First-principles data

r²SCAN+U shifted to the HSE06 gap predicts that La1 O7 Si2 Ti1 (space group C2) has an index of refraction at 589 nm for light polarized perpendicular to the ab-plane of 1.79, a n (E ∥ b, λ = 589 nm) of 1.83 and an a-axis refractive index at 589 nm of 1.86. r²SCAN+rVV10 shifted to the HSE06 gap predicts that Br6 I1 S1 Ta3 (space group P3m1) has a RI at 589 nm (polarization ⊥ c) of 2.30 and a c-axis refractive index at 589 nm of 2.86.